* orthorhombic Hf₂ZrNbO₈ (Pmm2), uniaxial [100] strain of +2%: PBE calculated band gap Eg 0.00 eV
* SnGeO4 (Cmmm), +1.5% uniaxial strain along [010], other dimensions held: rigid-ion Morse (force field) strain energy per atom 3.474 meV/atom, σ (uniaxial, tension positive) 6.814 GPa